First-principles data

We ran r2SCAN+D4 on InAl3Sb2As2 in Cm (under biaxial strain of +1.6% in the (010) plane) and found that its energy relative to the unstrained cell is 5.425 meV/atom and its mean in-plane stress, positive in tension is 1.977 GPa. We ran PBEsol on wolframite-type ScNbO4 in P2/c (+2% biaxial strain in the (001) plane) and found that its energy relative to the unstrained cell is 8.002 meV/atom and its mean in-plane stress, positive in tension is 5.410 GPa.